crystal, symmetry, method, remark, result
Ba3O2(O2), C2/m, r²SCAN, -, heat of formation -2.47 eV/atom
Si₂CO₂, "P3, #143", r²SCAN+rVV10, -, heat of formation -1.89 eV/atom
TiTa₂AgZnSn₂Ge, "Cm, #8", r²SCAN, -, crystallographic density Dx 9.72 g/cm3; cohesive energy per atom 4.54 eV/atom; DOS(EF) 0.426 per eV per atom
CoTa₂O₇, "C2/m, #12", HSE06+D3, the magnetic order is undecided, net magnetization 0.00 μB per atom